crystal  functional  result
Si⁰–Sn–O migration step of silicon at the boundary between (110)-oriented silicon and SiO2 with a substitutional tin impurity on the Si³⁺ site (structural model D, entry 7, 2.23 Å Si–Si separation, 127° Si–O–Si angle)  PET-MAD (a learned potential)  ΔE of the hop 1.47 eV; migration barrier Em 2.17 eV
the insertion of SiH2 into H3C-SnH3  r2SCAN (Psi4)  E(TS) − E(separated reactants) for insertion -8.31 kJ/mol; ΔE_rxn -284.21 kJ/mol; S–T splitting of the inserting fragment 47.08 kJ/mol
a (10-11) grain boundary in Ru with C for its tight atom  r2SCAN (on a learned potential's structure)  specific resistance 0.6633 fΩ m²
Σ5(310) Cu grain boundary with S at interstitial site 1 and O at the loose substitutional site  r²SCAN  segregation energy per point defect -1.00 eV; EGB -0.622 J m-2; excess volume 1.50 Å; specific resistance 1.723 fΩ m²